Simulation summary

crystal & symmetry & case & method & reflectance difference between polarizations at 1550 nm [points] \\
\hline
Ba$_4$SI$_3$ & P2/c & wavelength: 1550, thickness: 10 & PBEsol & 12 \\